Simulation summary

With HSE06-D3//r2SCAN+rVV10, we obtain for atomic O adsorbed on α-quartz SiO2(0001) with 9.7 geminal silanols per nm² (coverage 0.70 per nm², reacted: O2H (with OH from the surface, on Si)) (remark: the same calculation in r2SCAN+rVV10 missed its lab check; other products may be lower) an E_ads for reactive adsorption from the gas phase (negative if exothermic) of -1.41 eV.

Calculations on wurtzite AlN with Mg on 8.33% of the cation sites and V on 4.17% of the cation sites (stress-free, one quasi-random Al42Mg4V2N48 cell) with r2SCAN+rVV10 (remark: this method missed its lab check) yield a thickness-mode electromechanical coupling coefficient kt² of 7.4 %.